Computed values

C10H12Cl2N4O2Zn (P-1) / r2SCAN+rVV10 / average volume per atom 10.5 A^3/atom
Se4ThTl4 (C2/m) / r2SCAN+rVV10 / energy separation between the two highest valence bands 0.11 eV
O9W2Y2 (P21/c) / r²SCAN / average Y Bader charge 2.32 e / average W Bader charge 3.11 e / average O Bader charge -1.21 e
Ba2PtBiN (P4/mmm) / r2SCAN+rVV10 / ε2 at 0.5 eV excluding the intraband (Drude) term 3.2 / ε2 at 0.75 eV excluding the intraband (Drude) term 3.5 / ε2 at 1 eV excluding the intraband (Drude) term 3.7 / ε2 at 1.25 eV excluding the intraband (Drude) term 4.2 / ε2 at 1.5 eV excluding the intraband (Drude) term 6.4 / ε2 at 2 eV excluding the intraband (Drude) term 5.1